Calculated properties

- NiAu$_3$ [C2/m, #12], substitutional palladium on the nickel site (PdNi), 1 in 8: r²SCAN near-Fermi-level density of states (DOS, window half-width ≈ 0.4 eV) 0.636 states/eV per atom
- MgCr$_4$S$_8$ [R-3m, #166]: HISS near-Fermi-level density of states (DOS, window half-width ≈ 0.4 eV) 0.080 states/eV per atom, spin polarization near the Fermi level 73.34 %, largest local magnetic moment (spin contribution) 3.000 μB